DFT results

albite (NaAlSi3O8) was studied in r²SCAN, where its net spin moment equals 0.00 μB per atom. EuBN (Cmcm) was studied in r²SCAN, where its net spin moment equals 0.00 μB per atom. AgSbF4 (C222_1) was studied in r2SCAN+rVV10, where its net spin moment equals 0.00 μB per atom. K2NiF6 (Fm-3m) was studied in HSE, where its net spin moment equals 0.00 μB per atom.